We ran r2SCAN+U on Y5Mo2O12 (C2) and found that its energy to create one oxygen vacancy on a crystal facet is 4.04 eV.
When ilmenite-type MnSnO3 is calculated with r2SCAN+U, the energy to create one oxygen vacancy on a crystal facet is 4.36 eV.
When β-Mn2V2O7 (C2/m) is calculated with r2SCAN+U, the energy to create one oxygen vacancy on a crystal facet is 4.54 eV.
When orthorhombic Cr2Mo3O12 is calculated with r2SCAN+U, the energy to create one oxygen vacancy on a crystal facet is 3.78 eV.
We ran r2SCAN+U on NaFeW2O8 (P2/c) and found that its energy to create one oxygen vacancy on a crystal facet is 3.53 eV.
When Fe4Ti2O9 (P1) (element: O) is calculated with r2SCAN+U, the energy to create one oxygen vacancy on a crystal facet is 5.46 eV.
We ran r2SCAN+U on Sc7V9O24 (P1) and found that its energy to create one oxygen vacancy on a crystal facet is 4.79 eV.
We ran r2SCAN on InV3O9 (C2/c) and found that its energy to create one oxygen vacancy on a crystal facet is 3.35 eV.
We ran r2SCAN+U on MnV2O5 (Cmcm) (element: O, face: (0 1 0)) and found that its energy to create one oxygen vacancy on a crystal facet is 3.42 eV.
When HfSnO4 (P2/c) (element: O, face: (1 1 -1)) is calculated with r2SCAN, the energy to create one oxygen vacancy on a crystal facet is 2.83 eV.
When gamma-Fe2SiO4 is calculated with r2SCAN+U, the energy to create one oxygen vacancy on a crystal facet is 4.63 eV.
When CrP2O7 (P21) is calculated with r2SCAN+U, the energy to create one oxygen vacancy on a crystal facet is 0.37 eV.
We ran r2SCAN+U on Tl2VO3 (Cmc21) (element: O) and found that its energy to create one oxygen vacancy on a crystal facet is 4.20 eV.
When MgVO3 (Pnma) (element: O, face: (1 0 0)) is calculated with r2SCAN+U, the energy to create one oxygen vacancy on a crystal facet is 3.22 eV.
We ran r2SCAN on CaSc2O4 (Pnma) and found that its energy to create one oxygen vacancy on a crystal facet is 6.66 eV.
We ran r2SCAN on NdHfSbO6 (P312) and found that its energy to create one oxygen vacancy on a crystal facet is 2.86 eV.